1. Zr at one outermost-plane Si site of the Si-terminated MnP-type RhSi(011) slab, axes b < a < c: BEEF-vdW on rescaled rev-vdW-DF2 geometries (remark: the same calculation in rev-vdW-DF2 missed its lab check on pure metals; reference state: a whole plane shifted sideways, so it may depend on the slab's size) segregation energy (from the like site 4.2 Å deep, negative if this site is favored) -1.04 eV
2. ZrN (No. 225), Co substituting for Zr at the cation-centred (111) coherent twin boundary: r2SCAN meta-GGA (remark: not checked against measurements; the reference site may not be converged) segregation energy (on the site nearest the fault plane, negative if bound) 0.828 eV, segregation energy (on the lowest site near the fault, negative if bound) 0.070 eV, change in the fault energy per 1% of sites (estimated for a dilute random solution) 14.6 mJ/m²
3. one indium atom incorporated on the aluminum sublattice in the outermost plane of the aluminum-terminated (100) face of NiAl: BEEF-vdW on rescaled rev-vdW-DF2 geometries (remark: the same calculation in rev-vdW-DF2 missed its lab check on pure metals; run without spin, though it may be magnetic) segregation energy (from the like site 5.7 Å deep, negative if this site is favored) -1.71 eV
4. one magnesium atom incorporated on the scandium sublattice in the outermost plane of the scandium-terminated (010) face of ScSi, axes c < a < b: rev-vdW-DF2 (remark: this method missed its lab check on pure metals; reference state: run without spin, though it may be magnetic) segregation energy (from the like site 4.8 Å deep, negative if this site is favored) -0.56 eV
5. Re (No. 194), Fe_Re at the (0001) I2 stacking fault: PBEsol on r2SCAN geometries (remark: not checked against measurements; this method finds another magnetic state) segregation energy (on the site nearest the fault plane, negative if bound) 0.061 eV
6. Al (No. 225), B interstitial at the (111) coherent twin boundary: PBEsol on rescaled r2SCAN geometries (VASP) (remark: not checked against measurements) segregation energy (on the lowest site in the fault, negative if bound) -0.235 eV
7. substitutional H on the Si site 0.6 Å below the Ni-terminated δ-Ni2Si(100) surface, axes b < a < c, H sits at the side of the vacancy, whose formation is included: RPBE on rescaled rev-vdW-DF2 geometries (remark: the same calculation in rev-vdW-DF2 missed its lab check on pure metals) segregation energy (from the like site 3.5 Å deep, negative if this site is favored) 0.12 eV
8. substitutional Nb replacing one Ti atom at a depth of 2.2 Å beneath the TiN(100) surface: rev-vdW-DF2 (remark: this method missed its lab check on pure metals; run without spin, though it may be magnetic; reference state: run without spin, though it may be magnetic) segregation energy (from the like site 4.2 Å deep, negative if this site is favored) -0.01 eV
9. InP (No. 216), Fe replacing In at the coherent twin interface with (111) twin plane, a rotation twin, charge 0: r2SCAN (VASP) (remark: not checked against measurements) segregation energy (on the site nearest the fault plane, negative if bound) -0.004 eV
10. C (No. 227), N substituting for C at an intrinsic stacking fault (ISF) on (111), charge 0, with its carrier, as in a heavily doped crystal: HSE06 on r2SCAN geometries (remark: not checked against measurements) segregation energy (on the site nearest the fault plane, negative if bound) -0.216 eV
11. Ge in place of one Si atom 2.6 Å below the Si/Ti-terminated Ti5Si3(0001) surface: r2SCAN+rVV10 on rescaled rev-vdW-DF2 geometries (remark: the same calculation in rev-vdW-DF2 missed its lab check on pure metals; the slab may have a lower magnetic state; reference state: run without spin, though it may be magnetic) segregation energy (from the like site 5.1 Å deep, negative if this site is favored) 0.01 eV
12. Nb in place of one Si atom 1.5 Å below the Si-terminated IrSi(011) surface, axes b < a < c: rev-vdW-DF2 (remark: this method missed its lab check on pure metals; a whole plane shifted sideways, so it may depend on the slab's size; reference state: a whole plane shifted sideways, so it may depend on the slab's size) segregation energy (from the like site 4.5 Å deep, negative if this site is favored) 0.07 eV